First-principles data

Formula	Symmetry	System	Theory	Remark	Approximate Al share of the projected DOS at the Fermi level [%]	Approximate Au share of the projected DOS at the Fermi level [%]
AuAl	P21/m	antisite disorder, long-range order parameter 0.00, where 1 is ordered and 0 random	r²SCAN on PBEsol geometries	the perfect host distorts too; the lattice partly rebuilt itself on relaxing; a cell changed shape, which a film might not allow; not fully relaxed	26	74